Simulation summary

Crystal & Space group & System & Functional & Remark & Result \\
\hline
Ta₂Ni₅ & Ibam & (1 1 0) slab, film 11.0 angstroms in thickness & LDA & doubtful: it includes the strain energy of another functional's geometry & surface energy 2.6 J m⁻² \\
Ba₂AgAuAs₂ & P6̄m2 & (112̄0) slab, film 4.5 angstroms in thickness & PBEsol & - & E_vac − E_VBM 3.3 eV \\